Computed values

1. Ir_Pd in the outermost atomic layer of Pd(111): rev-vdW-DF2 (remark: this method missed its lab check on pure metals) substitution energy E_sub (Ir on the Pd site, elemental solid reference states) 0.82 eV, ΔE_seg (this site minus the equivalent site at 4.5 Å depth) 0.46 eV
2. Ag in place of one Ti atom 5.1 Å below the Si/Ti-terminated Ti5Si3(0001) surface: rev-vdW-DF2 (remark: this method missed its lab check on pure metals; not fully relaxed) substitution energy E_sub (Ag on the Ti site, elemental solid reference states) 1.82 eV